Computed values

Calculations on pyrochroite MnH2O2 [P-3m1] with rev-vdW-DF2 (remark: not the ground state) yield a mean electron mass of 0.40 electron masses.
With DFT-LDA, we obtain for cadmium oxide (CdO) [Fm-3m, no. 225] (remark: doubtful: it includes the strain energy of another functional's geometry) an energy of formation of -1.14 eV per atom. In the lab, it shows a formation enthalpy of -258.2 kJ/mol, or -1.338 eV/atom (fcc, 298 K).